Computed values

| Crystal | Space group | Theory | Enthalpy of formation [eV/atom] |
|---|---|---|---|
| Hf2Ag5 | I4/mmm | MS-B86bl | -0.1 |